iridium oxide (IrO2) (P-3m1), nonmagnetic calculation
functional: r2SCAN
mass density: 10.26 g cm⁻³
cohesive energy of the solid: 4.91 eV per atom
density of states at the Fermi level: 0.954 per eV per atom
measured: IrO2 (tetragonal, P42/mnm): density 11.66 g/cm³, cohesive energy 4.6736 eV per atom (0 K)

thorium zirconium nitride (ThZrN2) (R-3m)
functional: r2SCAN+rVV10
mass density: 10.25 g cm⁻³
energy relative to competing phases: 35 meV atom⁻¹
cohesive energy of the solid: 7.36 eV per atom
density of states at the Fermi level: 0.30 per eV per atom

NaMo6S8 (R-3), no spin
functional: r2SCAN
mass density: 5.10 g cm⁻³
cohesive energy of the solid: 4.79 eV per atom
density of states at the Fermi level: 0.555 per eV per atom

copper hydride (Cu2H) (P-3m1)
functional: vdW-DF3-opt2
mass density: 8.18 g cm⁻³
energy relative to competing phases: 123 meV atom⁻¹
density of states at the Fermi level: 0.16 per eV per atom

fluorite-type SrCl2 (Fm-3m)
functional: r2SCAN
mass density: 3.08 g cm⁻³
energy relative to competing phases: -270 meV atom⁻¹
cohesive energy of the solid: 4.32 eV per atom
measured: density 3.052 g/cm³ (fluorite, 300 K, X-ray), cohesive energy 295.9 kcal/mol

PbAlIO6 (P312)
functional: r2SCAN
mass density: 6.27 g cm⁻³
energy relative to competing phases: -40 meV atom⁻¹
cohesive energy of the solid: 4.17 eV per atom

Li2ThCl6 (P312)
functional: r2SCAN+rVV10
mass density: 3.51 g cm⁻³
energy relative to competing phases: 53 meV atom⁻¹
cohesive energy of the solid: 4.27 eV per atom

intermetallic Li3Sn (P3m1)
functional: r2SCAN
mass density: 3.25 g cm⁻³
energy relative to competing phases: 13 meV atom⁻¹
cohesive energy of the solid: 2.42 eV per atom
density of states at the Fermi level: 0.15 per eV per atom

potassium zirconium fluoride (K2ZrF6) (P-62m)
functional: r2SCAN+rVV10
mass density: 3.87 g cm⁻³
energy relative to competing phases: 35 meV atom⁻¹
cohesive energy of the solid: 5.17 eV per atom
measured: K2ZrF6 (monoclinic, C2/c): density 3.48 g/cm³ (293 K)

lead bismuth telluride (Pb3Bi2Te6) (R-3m)
functional: r2SCAN+rVV10
mass density: 7.90 g cm⁻³
energy relative to competing phases: 4 meV atom⁻¹
cohesive energy of the solid: 3.06 eV per atom

ZnI2 (C222)
functional: r2SCAN+rVV10
mass density: 4.91 g cm⁻³
cohesive energy of the solid: 2.20 eV per atom
measured: ZnI2 (I41/acd): density 4.73 g/cm³ (298 K), cohesive energy 1.91 eV per atom (heats of formation)

RbK2Si3B2O10Cl (P1)
functional: r2SCAN
mass density: 2.93 g cm⁻³
cohesive energy of the solid: 5.80 eV per atom

intermetallic MgHg5Zn2 (Amm2)
functional: r2SCAN
mass density: 11.02 g cm⁻³
energy relative to competing phases: 106 meV atom⁻¹
cohesive energy of the solid: 0.83 eV per atom
density of states at the Fermi level: 0.32 per eV per atom

Tc2O5F4 (P-1)
functional: r2SCAN+rVV10
mass density: 4.11 g cm⁻³
cohesive energy of the solid: 4.59 eV per atom

TiPtAl (P63/mmc)
functional: r2SCAN
mass density: 9.81 g cm⁻³
energy relative to competing phases: 15 meV atom⁻¹
cohesive energy of the solid: 5.62 eV per atom
density of states at the Fermi level: 0.62 per eV per atom

aluminum nitride (AlN)
functional: r2SCAN
mass density: 3.27 g cm⁻³
energy relative to competing phases: -1623 meV atom⁻¹
cohesive energy of the solid: 5.82 eV per atom
measured: density 3.25 g/cm³ (hexagonal, 293 K), cohesive energy 5.76 eV per atom (heats of formation)

lithium barium tin sulfide (Li2BaSnS4) (I-42m)
functional: r2SCAN+rVV10
mass density: 3.51 g cm⁻³
cohesive energy of the solid: 4.12 eV per atom
measured: density 3.52 g/cm³ (tetragonal, calculated from X-ray cell)

MgTiSb2O6 (R3m)
functional: r2SCAN
mass density: 5.14 g cm⁻³
energy relative to competing phases: 98 meV atom⁻¹
cohesive energy of the solid: 5.09 eV per atom

Tl2MgSiSe4 (I-42m)
functional: r2SCAN+rVV10
mass density: 6.15 g cm⁻³
energy relative to competing phases: -1 meV atom⁻¹
cohesive energy of the solid: 3.55 eV per atom

B8S15 (Cm)
functional: r2SCAN
mass density: 1.22 g cm⁻³
energy relative to competing phases: 14 meV atom⁻¹
cohesive energy of the solid: 4.53 eV per atom

cesium actinium copper sulfide (CsAc2CuS4) (Cmcm)
functional: r2SCAN
mass density: 5.48 g cm⁻³
energy relative to competing phases: 2 meV atom⁻¹
cohesive energy of the solid: 4.86 eV per atom

AgPt(CN)3 (Cc)
functional: r2SCAN
mass density: 3.56 g cm⁻³
energy relative to competing phases: 321 meV atom⁻¹
cohesive energy of the solid: 5.43 eV per atom

rubidium silver copper iodide (Rb2AgCuI4) (I-42m)
functional: r2SCAN
mass density: 4.92 g cm⁻³
energy relative to competing phases: 46 meV atom⁻¹
cohesive energy of the solid: 2.62 eV per atom

SrZn2Al2 (I4/mmm)
functional: r2SCAN
mass density: 4.45 g cm⁻³
energy relative to competing phases: -33 meV atom⁻¹
cohesive energy of the solid: 2.71 eV per atom
density of states at the Fermi level: 0.34 per eV per atom